Simulation summary

- wurtzite GaN [P63mc], Be on Ga's site next to Fe on Ga's site, charge -1, spin 5/2, about C1 symmetry, nucleus: Ga with 4 N at 1.95 Å, 3.17 Å from the atom with the most spin: r2SCAN on HSE06 geometries (remark: the isotropic part lacks core polarization; in a test radical the isotropic part was over 25% off the all-electron value) isotropic ⁶⁹Ga hyperfine coupling a 7.60 MHz, axial ⁶⁹Ga hyperfine coupling b (A∥ = a + 2b) 1.00 MHz